r2SCAN+rVV10 run on RhPS4 in P-1 finished: E(VB) − E(VB−1) = 0.01 eV